Calculated properties

[r²SCAN] amorphous InZnO_x (In/Zn = 1/2), O atom (bonded to 1 In and 3 Zn; to 4 Zn without the defect; 2.73 Å from the defect) at an O vacancy (charge +2; the missing O was bonded to 3 In and 1 Zn; nearest metals In at 2.2 Å, Zn at 2.2 Å, In at 2.5 Å, In at 2.5 Å and Zn at 3.2 Å) (remark: such values missed their lab check; a learned potential made the glass; includes a lasting rearrangement of the glass): quadrupole coupling C_Q of ¹⁷O = 2.69 MHz, field-gradient asymmetry η = 0.38
[HSE06] HfZrO4 [Pc], La on Zr's site next to interstitial H, polar orthorhombic phase, Hf and Zr in alternate (001) planes, charge -1, spin 1/2, about C1 symmetry, nucleus: Hf with 7 O at 2.06 to 2.23 Å, 3.37 Å from the atom with the most spin (remark: hardly checked against measurements for such a metal; this charge is never the stable one; the isotropic part lacks core polarization): isotropic ¹⁷⁷Hf hyperfine coupling a = 22.7 MHz, axial ¹⁷⁷Hf hyperfine coupling b (A∥ = a + 2b) = -0.86 MHz
[optB88-vdW//rev-vdW-DF2] the reaction SiBr3I* → SiBr3* + I* on Si-terminated Mo5Si3(110) (remark: not checked against measurements): reaction energy (each species adsorbed separately) = -1.88 eV
[PBEsol ΔSCF on r2SCAN+rVV10 geometries] bare Ta(110), F atom (in F4Mo; bonded to Mo, and to Ta of the surface; one of 4 alike) of reacted MoF6 (split into F4Mo (on Ta) and 2 × F (on Ta)), coverage 0.81 per nm² (remark: not checked against measurements; other products may be lower): core-level F 1s binding-energy shift (relative to F bonded to Mo in gaseous MoF6, after adding the adsorbate-free surface's work function) = -3.55 eV
[r²SCAN] Mg at the Σ3 (112)[1-10] symmetric tilt grain boundary in fcc Ir, substituting for Ir 0.5 Å from the boundary plane, one solute atom per 0.72 nm² (remark: this method missed its lab check): segregation energy from a substitutional site in bulk Ir (negative if bound) = 0.05 eV
[r2SCAN molecular dynamics] WSe2, W PKA, 2H polytype, bonded to 6 Se, 150-atom cell at 0 K, at r2SCAN+rVV10's lattice, kicked about 3° off [-1010], 38° from pointing at a bonded neighbour, on a line that passes 1.6 Å from the W atom 2.9 Å ahead, one trajectory after a recoil of 42.8 eV: potential energy over the perfect crystal's (at 9.85 fs) = 5.19 eV, potential energy over the perfect crystal's (at 13.49 fs) = 8.98 eV, potential energy over the perfect crystal's (at 19.48 fs) = 13.91 eV, potential energy over the perfect crystal's (at 29.39 fs) = 15.44 eV, potential energy over the perfect crystal's (at 41.64 fs) = 17.16 eV, potential energy over the perfect crystal's (at 62.99 fs) = 20.69 eV
[HSE06] a Si dangling bond (backed by two C and one O) near the interface of SiO2 on 3C-SiC(001), 0.8 Å into the 3C-SiC from interface 1, total charge +1, reaction: Si-H + H in a bond of the channel → bare Si + H2 (remark: one path at one site in one model; the bonds that change differ from those named; an end point may not be fully relaxed; more than one step, with one saddle converged; this method missed its lab check): forward barrier = 1.49 eV, reverse barrier = 1.29 eV
[HSE06 on r2SCAN+rVV10 geometries] tetragonal-phase Hf0.5Zr0.5O2 with space group P42/nmc, clamped to the polar phase's (101) plane at +1% biaxial strain, in its own lowest orientation, one quasi-random Hf16Zr16O64 cell (remark: not checked against measurements): highest filled level relative to the polar Pca21 film's (aligned at the anions) = -0.23 eV, lowest empty level relative to the polar Pca21 film's (aligned at the anions) = 0.03 eV